Computed values

Formula; System; Method; Remark; Result
bare Mo(110); "reaction [C8H17S]* + Mo(CO)6 → [C8H17S]Mo(CO)5* + CO at a full inhibitor layer of 1-octanethiol (bound by OctSH → C8H17S* + ½ H2; 5.9 per nm²), 1.54 nm² cell"; r2SCAN+rVV10; "not checked against measurements; a higher saddle may lie on the way; from a constrained structure, not a true saddle; the top may be a constrained point on the way into the layer"; TS energy relative to separated reactants 2.87 eV
the gas-phase reaction Al(C2H5)2I → Al(C2H5)(CH2)I + CH3; -; r2SCAN-D4//PBE0-D3(BJ); not checked against measurements; ΔH_298K of reaction 312.7 kJ/mol
an O vacancy with added H near the interface of amorphous SiO2 on amorphous InGaZnO4 (model 2); 6.6 Å into the amorphous InGaZnO4 from interface 1; DFT-r2SCAN; "one site in one model; one charge is only metastable; the glass itself may hold the carrier; the passivant doesn't stay bonded at the defect; includes a wider rearrangement of the stack; its depth differs with its charge; the same calculation in HSE06 missed its lab check"; Fermi level above the amorphous InGaZnO4 VBM at which charge states +3 and +1 have equal formation energy 1.98 eV
Sc-terminated ScSi(010) with one Si atom 0.4 Å below the surface replaced by O; axes c < a < b, O relaxes off the site; BEEF-vdW on rescaled rev-vdW-DF2 geometries; "the same calculation in rev-vdW-DF2 missed its lab check on pure metals; metastable, as a structure with a displaced host atom lies lower"; "substitution energy ΔE_sub (O reservoir: H2O gas minus H2, Si reservoir: solid Si) -0.54 eV; energy of segregation from the corresponding site 5.4 Å deep to this site (negative if favorable) -0.70 eV"